1. LiHf$_{3}$O$_{6}$ (Cm, no. 8), same cell size and shape as LiTi$_{3}$O$_{6}$: PBEsol electronic DOS in a window of about ±0.2 eV centered on the Fermi energy 0.188 states/eV per atom
2. TaMo$_{3}$Ni$_{2}$Co$_{2}$ (Fmm2, no. 42): r2SCAN electronic DOS in a window of about ±0.2 eV centered on the Fermi energy 0.717 states/eV per atom
3. Sb$_{2}$Te$_{3}$ (R$\bar{3}$m, no. 166), (10$\bar{1}$0) in-plane biaxial strain of -1.5%: OFR2 electronic DOS in a window of about ±0.2 eV centered on the Fermi energy 0.333 states/eV per atom
4. Mn2FeCoC4 (I-4), -1.2% uniaxial strain along [001]: PBEsol electronic DOS in a window of about ±0.2 eV centered on the Fermi energy 0.435 states/eV per atom, near-E$_{F}$ spin polarization -89.71 %, max. atomic spin moment m$_{s}$ 0.650 μ_B, elastic strain energy 0.776 meV per atom, uniaxial stress σ (positive in tension) -2.000 GPa
5. Zr2PtNi3Si4 (P-4m2): HISS+SOC electronic DOS in a window of about ±0.2 eV centered on the Fermi energy 0.254 states/eV per atom
6. YNi$_{2}$Ga (P6$_{3}$/mmc, no. 194): PBEsol electronic DOS in a window of about ±0.2 eV centered on the Fermi energy 0.562 states/eV per atom
7. Co$_{3}$Cu$_{3}$C$_{2}$ (R32, no. 155): MGGAC electronic DOS in a window of about ±0.2 eV centered on the Fermi energy 0.487 states/eV per atom, near-E$_{F}$ spin polarization -38.89 %, max. atomic spin moment m$_{s}$ 0.909 μ_B
8. Cu$_{2}$Ag (C2/m, no. 12): TM electronic DOS in a window of about ±0.2 eV centered on the Fermi energy 0.298 states/eV per atom
9. ZnCdTeSe (P4/mmm): MS-B86bl electronic DOS in a window of about ±0.2 eV centered on the Fermi energy 0.388 states/eV per atom, mean Fermi velocity ⟨v$_{F}$⟩ 4.863 10⁵ m/s
10. Y$_{3}$Pd$_{2}$Mg (P4/mmm, no. 123), same cell size and shape as Y$_{3}$Pd$_{2}$Al: HSE06 electronic DOS in a window of about ±0.2 eV centered on the Fermi energy 0.680 states/eV per atom
11. KTiTe$_{2}$ (R3m, no. 160): LDA electronic DOS in a window of about ±0.2 eV centered on the Fermi energy 0.748 states/eV per atom, mean Fermi velocity ⟨v$_{F}$⟩ 2.665 10⁵ m/s, max. atomic spin moment m$_{s}$ 0.000 μ_B
12. TiPt$_{2}$S$_{2}$Se$_{4}$ (P3m1, no. 156), P = 0.5 GPa: GFN1-xTB (tight binding) (remark: doubtful: it relaxed to a cell whose proportions differ from the given one's by over 8%) electronic DOS in a window of about ±0.2 eV centered on the Fermi energy 1.181 states/eV per atom
13. RuCo$_{3}$ (P$\bar{6}$m2, no. 187): PBEsol electronic DOS in a window of about ±0.2 eV centered on the Fermi energy 1.010 states/eV per atom, mean Fermi velocity ⟨v$_{F}$⟩ 3.403 10⁵ m/s, near-E$_{F}$ spin polarization -20.88 %, max. atomic spin moment m$_{s}$ 1.612 μ_B, magnetocrystalline anisotropy K per atom (K > 0 for an easy axis) -0.063 meV per atom, uniaxial magnetocrystalline anisotropy constant K$_{u}$ (positive for easy axis) -0.897 MJ/m³
14. Ni3InSnS2 (R-3m), +1.5% biaxial strain in the (0001) plane, other dimensions held: PBEsol electronic DOS in a window of about ±0.2 eV centered on the Fermi energy 0.519 states/eV per atom, elastic strain energy 4.198 meV per atom, mean biaxial stress (tension positive) 2.741 GPa
15. Li3Sn (Fm-3m): PBEsol electronic DOS in a window of about ±0.2 eV centered on the Fermi energy 0.322 states/eV per atom, mean Fermi velocity ⟨v$_{F}$⟩ 8.212 10⁵ m/s, Hill shear modulus 21.18 GPa, Hill Young's modulus E$_{H}$ 51.67 GPa, C$_{11}$ 42.04 GPa, C$_{12}$ 25.05 GPa
16. Y$_{3}$Rh$_{2}$NiIn$_{3}$ (P$\bar{6}$2m, no. 189): PBEsol (remark: doubtful) electronic DOS in a window of about ±0.2 eV centered on the Fermi energy 0.571 states/eV per atom
17. SnGe4C (Cm), -1.5% uniaxial strain along [001]: HSE06 electronic DOS in a window of about ±0.2 eV centered on the Fermi energy 0.061 states/eV per atom
18. Ti$_{2}$InN MAX phase, uniaxial [1$\bar{1}$00] strain of -2.4%, laterally clamped: PBEsol electronic DOS in a window of about ±0.2 eV centered on the Fermi energy 0.500 states/eV per atom, elastic strain energy 7.063 meV per atom, uniaxial stress σ (positive in tension) -6.932 GPa
19. tetragonal PdF$_{2}$: r2SCAN electronic DOS in a window of about ±0.2 eV centered on the Fermi energy 0.851 states/eV per atom
20. Fe5Al3 (Cmmm), +1.5% uniaxial strain along [001]: BEEF-vdW electronic DOS in a window of about ±0.2 eV centered on the Fermi energy 1.149 states/eV per atom, near-E$_{F}$ spin polarization -62.39 %, max. atomic spin moment m$_{s}$ 2.497 μ_B
21. NiAu3In (I4mm), at 10 GPa: LDA electronic DOS in a window of about ±0.2 eV centered on the Fermi energy 0.509 states/eV per atom
22. C2Si3 (Imma), at 1.5 GPa: PBEsol (remark: doubtful) electronic DOS in a window of about ±0.2 eV centered on the Fermi energy 0.218 states/eV per atom
23. Cr$_{3}$Sn (Pm$\bar{3}$n, no. 223): r2SCAN electronic DOS in a window of about ±0.2 eV centered on the Fermi energy 0.934 states/eV per atom, C$_{44}$ 90.06 GPa
24. IrGe (Pnma, no. 62), [100]–[001] shear strain: +3.6%: r2SCAN electronic DOS in a window of about ±0.2 eV centered on the Fermi energy 0.509 states/eV per atom, elastic strain energy 5.495 meV per atom, tangential stress 2.869 GPa